{"formula": "AgAuGaAlTe₄", "sg": "#82", "case": "temperature: 600, bands: hse06, carriers: holes, doping: 19", "xc": "strained cells' stresses (r²SCAN+rVV10)", "P-wave modulus M as provided to AMSET [GPa]": 79}
{"formula": "K₄CdGa₁₂Sb₆P₄", "sg": "#217", "case": "temperature: 900, bands: hse06, carriers: electrons, doping: 19", "xc": "strained cells' stresses (r²SCAN)", "P-wave modulus M as provided to AMSET [GPa]": 98}
{"formula": "sulvanite-type copper tantalum telluride", "case": "temperature: 600, bands: hse06, carriers: holes, doping: 19", "xc": "strained cells' stresses (r²SCAN)", "P-wave modulus M as provided to AMSET [GPa]": 66}
{"formula": "Ca₄SbBr₅", "sg": "#141", "case": "temperature: 300, bands: hse06, carriers: holes, doping: 19", "xc": "strained cells' stresses (r²SCAN+rVV10)", "P-wave modulus M as provided to AMSET [GPa]": 46}
{"formula": "BaAgScTe₃", "sg": "#62", "case": "temperature: 600, bands: hse06, carriers: electrons, doping: 19", "xc": "strained cells' stresses (r²SCAN)", "P-wave modulus M as provided to AMSET [GPa]": 62}
{"formula": "MgGa₂GeN₄", "sg": "#121", "case": "temperature: 300, bands: hse06, carriers: holes, doping: 19", "xc": "strained cells' stresses (r²SCAN)", "P-wave modulus M as provided to AMSET [GPa]": 315}
{"formula": "YInSe₂", "sg": "#166", "case": "temperature: 600, bands: hse06, carriers: holes, doping: 19", "xc": "strained cells' stresses (r²SCAN+rVV10)", "P-wave modulus M as provided to AMSET [GPa]": 77}
{"formula": "MgNb4O10", "sg": "P1", "xc": "strained cells' stresses (r²SCAN)", "P-wave modulus M as provided to AMSET [GPa]": 269}
{"formula": "BaLaThCu₃Sb₄", "sg": "#9", "case": "temperature: 300, bands: hse06, carriers: holes, doping: 19", "xc": "strained cells' stresses (r²SCAN+rVV10)", "P-wave modulus M as provided to AMSET [GPa]": 135}
{"formula": "Pb₂Ce₂N₂Se₃", "sg": "#166", "case": "temperature: 600, bands: hse06, carriers: electrons, doping: 19", "xc": "strained cells' stresses (r²SCAN)", "P-wave modulus M as provided to AMSET [GPa]": 129}
{"formula": "marcasite-type ruthenium diarsenide", "sg": "#58", "xc": "strained cells' stresses (r²SCAN)", "P-wave modulus M as provided to AMSET [GPa]": 322}
{"formula": "Ag₂MgSnSe₄", "sg": "#7", "case": "temperature: 300, bands: hse06, carriers: holes, doping: 19", "xc": "strained cells' stresses (r²SCAN)", "P-wave modulus M as provided to AMSET [GPa]": 66}
{"formula": "MgCdSb4", "sg": "F222", "case": "temperature: 600, bands: hse06, carriers: electrons, doping: 19", "xc": "strained cells' stresses (r²SCAN+rVV10)", "P-wave modulus M as provided to AMSET [GPa]": 55}
{"formula": "orthorhombic silicon diarsenide", "xc": "strained cells' stresses (r²SCAN+rVV10)", "P-wave modulus M as provided to AMSET [GPa]": 50}
{"formula": "In₂Al₂GeTe₄", "sg": "#5", "case": "temperature: 600, carriers: electrons, doping: 19", "xc": "strained cells' stresses (r²SCAN+rVV10)", "P-wave modulus M as provided to AMSET [GPa]": 62}
{"formula": "Rb₂GaAlSn₄", "sg": "#4", "xc": "strained cells' stresses (r²SCAN)", "P-wave modulus M as provided to AMSET [GPa]": 73}